First-principles data

Task: estimate the r2SCAN+D3(BJ) result for ordered HgS0.5Se0.25Te0.25 (space group P3m1) (ordered P3m1 structure with 10% unlike-atom pairs) (remark: doubtful: it includes the strain energy of another functional's geometry).
Answer: total energy with respect to the P3m1 configuration with 40% unlike-atom pairs -0.879 meV/atom